Simulation summary

clean (0001) surface of ruthenium, reaction NiCp2 → C10H9Ni* + H* (by C-H scission; NiCp2 = bis(cyclopentadienyl)nickel) at a full inhibitor layer of aniline (bound by aniline → C6H6N* + ½ H2; 1.9 per nm²), less one molecule per cell,, slab cell with a surface area of 1.57 nm² by r2SCAN+rVV10 → reacting C-H distance at the transition state 1.57 Å, reacting H-Ru distance at the transition state 1.66 Å, reacting C-Ru distance at the transition state 2.05 Å
clean (110) surface of tungsten, reaction Ru(tmm)(CO)3 → C7H5O3Ru* + H* (by C-H scission; Ru(tmm)(CO)3 = tricarbonyl(trimethylenemethane)ruthenium) at a full inhibitor layer of aniline (bound by aniline → C6H6N* + ½ H2; 2.7 per nm²), slab cell with a surface area of 1.48 nm² by r2SCAN+rVV10 (remark: an unconfirmed saddle) → reacting C-H distance at the transition state 1.36 Å, reacting H-W distance at the transition state 1.95 Å, reacting C-W distance at the transition state 2.29 Å